| Formula | Case | Theory | Remark | Sites stable in the +2 charge state, as a share of all sites [%] |
|---|---|---|---|---|
| O-vacancy defect in an a-In-Sn-O film composition of In:Sn = 5:1 (atomic) | electron chemical potential at the CBM, 18 sampled sites that can bind excess electrons | HSE06 | a learned potential made the glass; not checked against measurements | 100 |